r²SCAN+rVV10 run on bare GaAs(111)A(2×2) slab, reaction AsH2C(CH3)3(g) → AsHC(CH3)3* + H* (dissociative adsorption; AsHC(CH3)3 goes to the Ga atom and H to the As atom) at two bonded surface atoms (bare Ga and bare As), surface cell area 1.66 nm² finished: QTAIM (Bader) charge of the reacting Ga atom at the transition state = 0.68 e, QTAIM (Bader) charge of the reacting H atom at the transition state = 0.00 e